Calculated properties

[r²SCAN] ordered Li3AcAs1.5P0.5 (space group Cm) (remark: doubtful): average electron effective mass = 0.34 m0
[r²SCAN] barium copper sulfide (BaCu2S2) (space group Pnma), (0 0 1) surface plane, 20.4 Å film: surface energy per unit area = 0.69 J/m^2
[PET-MAD-S 1.6 (machine-learned potential)] ordered Fr2MgSe0.5S1.5 (space group Cm) (remark: doubtful: it relaxed to a cell whose proportions differ from the given one's by over 8%): formation energy per atom = -1.43 eV/atom
[HSEsol] Nb-Ni compound Nb8Ni (space group I4/mmm), (1 1 0) surface plane, 20.3 Å film (remark: doubtful: it includes the strain energy of another functional's geometry): surface energy per unit area = 2.76 J/m^2
[r²SCAN] copper bismuth oxide (Cu2BiO4) (space group C2/c), point defect Pb_Bi, 1 in 4: b-axis length = 9.643 Å
[r²SCAN] ordered In0.6Al0.4As0.2Sb0.8 (space group Imm2), point defect V_Sb^0 (site 3 of 4), 30-atom cell (remark: doubtful: the moment doesn't fit the electron count, so bands are partly filled on this k-mesh): calculated ε(lowest unoccupied) − ε(highest occupied) = 0.000 eV
[r²SCAN] SrFeO6I (space group P312), (11-20) surface, 7.8 Å film (remark: not the ground state; doubtful: two programs disagree under PBEsol): surface energy per unit area = 0.97 J/m^2
[GFN1-xTB (tight binding)] ordered NbWS3.5Te0.5 (space group P3m1), point defect Te_S^0 (site 1 of 7), 36-atom cell: electronic density of states near the Fermi level (within about 0.4 eV) = 0.622 states/eV per atom
[DFT-LDA] ordered TiNbGe3.5Si0.5 (space group C2), point defect Ge_Nb^0 (next to 9 Ge and 1 Si), 24-atom cell: electronic density of states near the Fermi level (within about 0.4 eV) = 0.391 states/eV per atom
[PET-OMat-S (machine-learned potential)] Al2Co2RhIrTi2 (space group P-4m2), point defect Fe_Co (site 1 of 2), 1 in 8: ΔE_sub = 0.07 eV
[HSE] Co-Au-Sn compound Co3AuSn2 (space group P-3m1), (10-10) surface plane, 11.2 Å film: electronic density of states near the Fermi level (within about 0.2 eV) = 0.264 states/eV per atom, spin polarization near the Fermi level = 1.43 %, maximum spin magnetic moment on a single atom = 2.034 Bohr magnetons
[rVV10] manganese platinum selenide (MnPtSe4) (space group C2/m), two-dimensional structure, 2 layers (remark: not the ground state): total magnetic moment per atom = 0.48 μB per atom